According to PBEsol against the same mixture, tetragonal MnCuAs in P4/nmm (compare: mixture) has an energy above the competing phase assemblage at the GGA-PBEsol level of 102 meV per atom.
At the PBEsol against the same mixture level, TlPb$_2$CmTe$_4$ in I4/mmm, #139 (compare: mixture) shows an energy above the competing phase assemblage at the GGA-PBEsol level of 39 meV per atom.
According to PBEsol against the same mixture, FrLiMgI4 in I222 (compare: mixture) has an energy above the competing phase assemblage at the GGA-PBEsol level of 29 meV per atom.
At the PBEsol against the same mixture level, tetragonal molybdenum disilicide (compare: mixture) shows an energy above the competing phase assemblage at the GGA-PBEsol level of -192 meV per atom.